Calculated properties

r2SCAN meta-GGA gives Ge on As's site in zinc-blende GaAs (F-43m) (charge -1) a separation between the germanium atom and each of its 4 nearest gallium atoms of 2.40 Å and a force constant k of the Ge–Ga stretch (4 nearest Ga atoms) of 7.6 eV/Å².
DFT (PBEsol) gives the point defect Ge_{P} in zinc-blende gallium(III) phosphide (charge -1) a separation between the germanium atom and each of its 4 nearest gallium atoms of 2.38 Å and a force constant k of the Ge–Ga stretch (4 nearest Ga atoms) of 8.3 eV/Å².